Crystal	Space group	Theory	Absorption of a small sphere in water (400 to 700 nm) [μm²/μm³]	Absorption of a small sphere in water (700 to 1350 nm) [μm²/μm³]
Zn7Ga4Al	P-3m1	DFT (r2SCAN)	4.4	0.91